Computed values

Q: What does r2SCAN give for ScTi2N (#65)?
A: The shear elastic modulus is 74 GPa and the Young's modulus is 186 GPa.

Q: What does r²SCAN+rVV10 give for spinel CuInSnS4 (#74)?
A: The incompressibility is 82 GPa.

Task: estimate the r2SCAN result for HfFe3B2 (P6/mmm) (remark: the magnetic order is undecided).
Answer: total magnetic moment per atom 0.71 Bohr magnetons per atom

Q: What does r2SCAN give for Li3Mg5PbBi3 (#160)?
A: The mass density is 5.18 g cm⁻³, the energy relative to competing phases is 6 meV atom⁻¹ and the cohesive energy E_c is 2.36 eV per atom.

Task: estimate the GW (G₀W₀@HSE06) result for Ga4SnSb2Se (#121).
Answer: theoretical band gap E_g 0.79 eV

Q: What does derived from the RPA on the spins' coupling (on r²SCAN+U's orbitals) give for ZnMnF5 (C2/c)?
A: The ΔE_RPA = E(FM) − E(lowest antiparallel order) is 9.1 meV per magnetic atom.

Q: What does HSE06 give for ordered AlSb0.5As0.5 (#122)?
A: The theoretical min. direct gap is 1.83 eV and the theoretical energy gap including spin-orbit interaction is 1.68 eV.

Q: What does r²SCAN+rVV10 give for Sc2Cu2In (#127)?
A: The E_form is -0.42 eV per atom.

Task: estimate the r2SCAN result for MnGaAl2 (#139).
Answer: E_form -0.18 eV per atom

Q: What does diffusion Monte Carlo on cohesion (with LDA's fixed nodes) give for rhombohedral Al4C3 (#166)?
A: The DMC cohesive energy is 5.51 eV per atom.

Q: What does r2SCAN give for Sr2IrN2 (#139)?
A: The total magnetic moment per atom is 0.00 Bohr magnetons per atom.

Task: estimate the r²SCAN+U result for Ca3V2O7 (Cmc21).
Answer: E_form -2.99 eV per atom

Q: What does r²SCAN+U give for Mn3TeO6 (#148)?
A: The incompressibility is 130 GPa.

Task: estimate the diffusion Monte Carlo on cohesion (with LDA's fixed nodes, against r²SCAN) result for β-B2O3.
Answer: DMC correction to the cohesive energy -0.02 eV per atom

Task: estimate the r²SCAN+rVV10 result for ordered Cs0.4Li0.6Br (#12).
Answer: cell volume per atom 30.4 Å³ per atom

Q: What does r2SCAN give for Zr3NbC4 (#221)?
A: The shear elastic modulus is 189 GPa and the Young's modulus is 454 GPa.

Q: What does r²SCAN, quasi-harmonic to first order give for Fe7Ga (#139)?
A: The r2SCAN-calculated average linear thermal expansivity at T = 300 K is 12.8 10⁻⁶/K, the mean linear CTE (300–1000 K, r2SCAN) is 13.9 10⁻⁶/K, the r2SCAN-calculated mean Grüneisen constant at 300 K is 1.92 and the α_V B_T (300 K, r²SCAN) is 6.17 MPa/K.

Q: What does r2SCAN give for the LaRh2B2C(112) surface (#139)?
A: The work function Φ is 3.89 eV.

Q: What does r2SCAN give for the Cu8Ga(110) surface (#139)?
A: The surface energy per unit area is 1.58 J/m^2.

Task: estimate the derived from r²SCAN and from the RPA on formation and cohesion (on r²SCAN's orbitals) result for HfZr2N4 (#122).
Answer: RPA–DFT formation energy discrepancy 0.109 eV per atom

Q: What does r2SCAN give for Ag2Cu2O3 (#141)?
A: The total magnetic moment per atom is 0.00 Bohr magnetons per atom.

Q: What does HSE06 give for Ba4InSbO8 (#65)?
A: The theoretical band gap E_g is 4.19 eV.

Q: What does r2SCAN give for SrCaMgP2 (Cmc21)?
A: The cell volume per atom is 24.9 Å³ per atom.

Q: What does r2SCAN give for the Sc2V4O9(01-12) surface (#165)?
A: The surface energy per unit area is 1.27 J/m^2.